Computed values

v2-sregTM run on tetragonal ordered In₀.₂₅Ga₀.₅Al₀.₂₅Sb (P4̄2m) finished: computed Eg (direct) = 0.418 eV
PBEsol run on orthorhombic Ca₂CdO₃ (Immm) finished: static dielectric constant = 17
r2SCAN run on tetragonal AgCd₂GaSe₄ (I4̄2m) finished: ΔEf = -0.7 eV per atom
r2SCAN+SOC run on rhombohedral NbCr₂C₂ (R3̄m), +1.5% uniaxial strain along [1-100] finished: computed VBM–CBM gap = 0.0 eV
LDA run on tetragonal ordered HfRhAs₀.₅P₀.₅ (P4̄m2) (remark: doubtful: it includes the strain energy of another functional's geometry) finished: ΔEf = -1.0 eV per atom
HISS run on triclinic ordered Ag₂PbSTe₁.₅Se₀.₅ (P1) (remark: doubtful) finished: computed VBM–CBM gap = 0.4 eV
HSE06 run on rhombohedral AgNaSn₂Cl₆ (R3) finished: computed VBM–CBM gap = 4.3 eV
rev-vdW-DF2 run on rhombohedral In₅N₄P (R3m) finished: computed VBM–CBM gap = 0.0 eV
PET-OMAD-S (machine-learned potential) run on orthorhombic V₃Cr₂W₇ (Immm), +3.6% biaxial strain in the (100) plane finished: lowest zone-centre optic mode frequency (negative when imaginary) = 106.8 cm^-1
r2SCAN run on trigonal Ta₂Nb₂CN (P3m1), +2% biaxial strain in the (11-20) plane finished: (112̄0) out-of-plane strain = -1.321 %
PET-OMat-S (machine-learned potential) run on Al2BP3 (I-4m2), +4.5% shear strain between [001] and [110] finished: average lattice thermal conductivity at 300 K = 39.60 W/m-K, κL perpendicular to c at 300 K = 43.48 W/m-K, κl,avg (300 K, no isotope scattering) = 39.89 W/m-K
r2SCAN run on tetragonal Nb₂Mo (P4/mmm) finished: mean atomic volume = 17 A^3/atom
HSE06+BSE run on AcScTeO6 (P312), -1% uniaxial strain along [0001] finished: n(589 nm) with excitonic effects = 2.015
r2SCAN run on cubic Nb₂CrMn (Fm3̄m) finished: DOS within ~0.2 eV of EF = 0.821 states/eV per atom, mean carrier speed at the Fermi energy = 3.983 10⁵ m/s
HSE06 run on hexagonal La₂Cu₂I (P6̄m2), on the lattice of La2Ni2I finished: computed VBM–CBM gap = 0.0 eV
DD-r2SCANH run on 1T-SnSSe finished: computed Eg (direct) = 2.333 eV
PBEsol run on tetragonal CsAgMgTe₂ (I4̄m2), -1.5% uniaxial strain along [100] finished: static dielectric constant = 11
PBEsol+DMFT run on rhombohedral Mo₂AuC (R3̄m) finished: computed VBM–CBM gap = 0.0 eV
PBEsol run on hexagonal ordered Hf₂In₀.₅Al₀.₅ (P6̄m2) finished: K0 = 118 GPa
RPA@r2SCAN run on monoclinic InHBr (C2/m) (remark: doubtful: it includes the strain energy of another functional's geometry) finished: ΔEf = -0.5 eV per atom
r2SCAN run on monoclinic ordered Sc₃Al₀.₅Ga₀.₅Si₂ (C2/m), +0.8% biaxial strain in the (001) plane finished: lowest zone-centre optic mode frequency (negative when imaginary) = 87.96 cm^-1
PBEsol run on chalcopyrite ZnSiAs₂, at 0.5 GPa (remark: doubtful) finished: static dielectric constant = 14
GFN1-xTB (tight binding) run on 4H-SiC, +3% biaxial strain in the (10-10) plane finished: total energy per atom referenced to zero strain = 27.54 meV/atom, mean biaxial stress (tension positive) = 12.52 GPa
PBEsol run on trigonal Al₃PBi₂ (P3m1), on the lattice of Al3PSb2 finished: computed VBM–CBM gap = 0.0 eV